HSE06+D3 gives Cu2CoSe3 (P63/mmc) a volume of 17 Å³/atom.